First-principles data

Si₁₁C₃ (Cm, monoclinic) was studied in GFN1-xTB (tight binding), where its density of states N(E) averaged over approximately EF ± 0.4 eV equals 0.102 states/eV per atom. Within DFT-LDA, Mn8InCo15Si8 (F-43m) is found to have a density of states N(E) averaged over approximately EF ± 0.4 eV of 0.598 states/eV per atom, a spin polarization P close to the Fermi level of -0.86 % and a largest atomic spin magnetic moment of 2.959 μB. Within DFT-LDA, HfZrTi₂S₄Se₄ (C2/m, monoclinic) is found to have a density of states N(E) averaged over approximately EF ± 0.4 eV of 0.340 states/eV per atom. Pd5Se (P-1) was studied in r²SCAN, where its density of states N(E) averaged over approximately EF ± 0.4 eV equals 0.712 states/eV per atom, its G_VRH equals 36.78 GPa, its Young's modulus (Voigt–Reuss–Hill average) equals 102.3 GPa, its ν_VRH equals 0.391, its vL (polycrystal) equals 4.325 km/s and its polycrystalline shear wave velocity equals 1.829 km/s. Within r²SCAN, Hf3NbS8 (P-3m1) is found to have a density of states N(E) averaged over approximately EF ± 0.4 eV of 0.203 states/eV per atom. Within r²SCAN, neutral In on the Pd site in HfPdIn₂ (P4/mmm, tetragonal) (simulation box of 32 atoms) is found to have a density of states N(E) averaged over approximately EF ± 0.4 eV of 0.361 states/eV per atom. Within GGA-PBEsol, Pt7In (Fm-3m) is found to have a density of states N(E) averaged over approximately EF ± 0.4 eV of 1.013 states/eV per atom. Substitutional Cl on the B site in CuAl2-type Cr₂B (12.5% Cl doping) was studied in r²SCAN, where its density of states N(E) averaged over approximately EF ± 0.4 eV equals 0.790 states/eV per atom. Within HSE, Zr₄AlN₃ (P6₃/mmc, hexagonal) is found to have a density of states N(E) averaged over approximately EF ± 0.4 eV of 0.209 states/eV per atom. Within DFT-LDA, W₂NCl₈ (P1̄, triclinic) is found to have a density of states N(E) averaged over approximately EF ± 0.4 eV of 0.616 states/eV per atom. Within r2SCAN+SOC, neutral Sc on the Al site (site 1 of 2) in Sc₄AgAl₃ (Pmmm, orthorhombic) (simulation box of 32 atoms) is found to have a density of states N(E) averaged over approximately EF ± 0.4 eV of 0.750 states/eV per atom. Within r²SCAN, substitutional Ga on the Sn site (next to 11 Ag and 1 Sn) in Ag₈Sn₃ (C2/m, monoclinic) (site fraction 1/9) is found to have a density of states N(E) averaged over approximately EF ± 0.4 eV of 0.286 states/eV per atom. Within HSE12s, a neutral V vacancy in MgVGe (P4/nmm) (24-atom cell) is found to have a density of states N(E) averaged over approximately EF ± 0.4 eV of 0.449 states/eV per atom. The neutral Ni vacancy (next to 4 Ni and 8 Pt) in Pt₄Ni₃Ga (C2/m, monoclinic) (simulation box of 32 atoms) was studied in HSE, where its density of states N(E) averaged over approximately EF ± 0.4 eV equals 0.283 states/eV per atom, its spin polarization P close to the Fermi level equals -22.48 %, its cell spin magnetic moment equals 15.13 μB and its largest atomic spin magnetic moment equals 1.360 μB. Cl substituting for Se (site 1 of 4) in 4H-NbSe2 (P-6m2) (1 in 24) was studied in r2SCAN+D3(BJ), where its density of states N(E) averaged over approximately EF ± 0.4 eV equals 0.705 states/eV per atom. Substitutional Co on the W site in delta-WN (P6̄m2, hexagonal) (site fraction 1/18) was studied in MS0, where its density of states N(E) averaged over approximately EF ± 0.4 eV equals 0.443 states/eV per atom. Substitutional Cd on the Cu site in Ti₂CoCu (Fm3̄m, cubic) (site fraction 1/8) was studied in r²SCAN, where its density of states N(E) averaged over approximately EF ± 0.4 eV equals 1.109 states/eV per atom. Within r²SCAN, the neutral O vacancy in K₂CuPbN₆O₁₂ (Fmmm, orthorhombic) (simulation box of 44 atoms) (remark: doubtful: this method may have relaxed the cell to another structure than the given one) is found to have a density of states N(E) averaged over approximately EF ± 0.4 eV of 0.077 states/eV per atom and a largest atomic spin magnetic moment of 0.537 μB. A neutral Ni vacancy in Sr2NiCuSb2 (P-6m2) (24-atom cell) was studied in GGA-PBEsol (remark: doubtful), where its density of states N(E) averaged over approximately EF ± 0.4 eV equals 0.440 states/eV per atom. A neutral Bi vacancy (next to 3 Au and 3 Cu) in AuCu3Sn2Bi2 (P3m1) (32-atom cell) was studied in r2SCAN+SOC, where its density of states N(E) averaged over approximately EF ± 0.4 eV equals 0.388 states/eV per atom. MoCrAs₄ (Cm, monoclinic) was studied in HSE, where its density of states N(E) averaged over approximately EF ± 0.4 eV equals 0.173 states/eV per atom. A neutral W-on-Ru antisite in WRuCo2 (P4/mmm) (32-atom cell) was studied in WC, where its density of states N(E) averaged over approximately EF ± 0.4 eV equals 0.884 states/eV per atom. Mn₅Fe₇Co₂Ge₂ (Pm, monoclinic) was studied in GGA-PBEsol, where its density of states N(E) averaged over approximately EF ± 0.4 eV equals 0.983 states/eV per atom, its spin polarization P close to the Fermi level equals 21.31 %, its largest atomic spin magnetic moment equals 2.519 μB and its formation energy referenced to the R3̄m phases of Fe₆CoGe and Mn₆CoGe equals 26.18 meV atom⁻¹. Al substituting for Ga in Sc4Ru2GaSn (R-3m) (1 in 4) was studied in optB86b-vdW, where its density of states N(E) averaged over approximately EF ± 0.4 eV equals 0.525 states/eV per atom. Within MS-PBEl, neutral Xe in an interstitial position in Mg₂TiGa (P4/mmm, tetragonal) (simulation box of 32 atoms) is found to have a density of states N(E) averaged over approximately EF ± 0.4 eV of 0.578 states/eV per atom. Substitutional Zn on the Al site in Pt₂CuAl (P4/mmm, tetragonal) (site fraction 1/8) was studied in r²SCAN, where its density of states N(E) averaged over approximately EF ± 0.4 eV equals 0.222 states/eV per atom. Within rev-vdW-DF2, the neutral Hf vacancy in HfTiN₂ (R3̄m, rhombohedral) (simulation box of 28 atoms) is found to have a density of states N(E) averaged over approximately EF ± 0.4 eV of 0.296 states/eV per atom. Within r²SCAN, Ba₃Fe₂BiO₉ (P3̄m1, trigonal) is found to have a density of states N(E) averaged over approximately EF ± 0.4 eV of 0.128 states/eV per atom, a spin polarization P close to the Fermi level of 29.09 % and a largest atomic spin magnetic moment of 3.700 μB. Within r²SCAN, RhCu₄Ag₄ (I4/mmm, tetragonal) is found to have a density of states N(E) averaged over approximately EF ± 0.4 eV of 0.415 states/eV per atom and a formation energy referenced to the I4/mmm phases of RhCu₈ and RhAg₈ of 113.5 meV atom⁻¹. Within optB86b-vdW, substitutional W on the Ta site in Ti₃TaIn₂C₂ (P3m1, trigonal) (site fraction 1/4) is found to have a density of states N(E) averaged over approximately EF ± 0.4 eV of 0.374 states/eV per atom. MnFe₄Co₂ (Fmm2, orthorhombic) was studied in optB88-vdW, where its density of states N(E) averaged over approximately EF ± 0.4 eV equals 1.161 states/eV per atom, its spin polarization P close to the Fermi level equals -10.89 % and its largest atomic spin magnetic moment equals 2.565 μB. Within DFT-LDA, TiHf₂NbTe₈ (P1, triclinic) is found to have a density of states N(E) averaged over approximately EF ± 0.4 eV of 0.515 states/eV per atom.